Calculated properties

one-shot HSE06 on r2SCAN+rVV10 orbitals and geometries predicts that an isolated HfO₂(101) slab of 6 cation layers cleaved from the bulk polar orthorhombic Pmn21 phase (Miller indices referred to the 3.4 × 5.1 × 3.8 Å cell, 1 H₂O per face per 26 Å² surface cell, face labels follow the polarization of the film as cut) (remark: not checked against measurements; the film left that phase as it relaxed, and what it became depends on the search) has a surface excess energy per unit area relative to the parent crystal and gaseous H₂O at 0 K, averaged over both sides of 0.266 J/m² and a total energy referenced to the bulk monoclinic (P21/c) crystal and isolated H₂O molecules at T = 0 K of 208.6 meV per cation.
rev-vdW-DF2//r2SCAN+rVV10 gives the reaction O-H* + GeCl4 + pyridine → O-GeCl3* + pyridine·HCl (first ligand exchange) on α-cristobalite SiO2(101) with 4.9 single silanols per nm² (1.63 nm² cell) (remark: not checked against measurements) an E_ads of both molecules co-adsorbed before reaction, negative when bound of -1.31 eV, an E_rxn (non-interacting reactants to non-interacting products) of -0.25 eV, a net energy change from isolated reactants to isolated products at the most favorable site examined of -0.47 eV, an energy change on going from infinitely separated reactants to surface-bound products, before any desorb of -1.49 eV and a ΔE_des (gaseous product) of 1.24 eV.
ωB97M-V/SMD//B3LYP-D4 predicts that the first intermediate species in the splitting of the Si–O linkage of Si(OH)₂F–OSiH₃ (a molecular cluster model of SiO₂) by H₃PO₄ attack in water (2 further explicit waters, etchant at 1 mol/L, associative path; at this point: adduct) has a Wiberg bond order (WBO) of the silicon–oxygen bond to the leaving group of 0.69, an IAO-derived charge of the silicon center of 1.93 e and a leaving-oxygen IAO charge of -1.02 e.
ωB97M-V//ωB97X-D3(BJ) predicts that the pre-reaction complex for the gas-phase abstraction reaction IrCl(CO)₃ + SiCl₃ → Ir(CO)₃ + SiCl₄ (in the doublet electronic state) (remark: not checked against measurements; strong spin-orbit coupling is left out) has an enthalpy at 298 K with respect to the infinitely separated reactants of -167.6 kJ/mol.